DFT results

When a neutral Si-on-C antisite defect (next to 3 Nb and 1 Si) in NbSiC2 (space group R3m, rhombohedral) (28 atoms/cell) is calculated with LAK, the electronic density of states near the Fermi level (within about 0.4 eV) is 0.339 states/eV per atom.
We ran DFT (r2SCAN) on a (001) slab of Fe2MoB4 (ca. 12 Å thick, outermost iron exchanged for osmium) and found that its magnetization M is 0.10 μB per atom.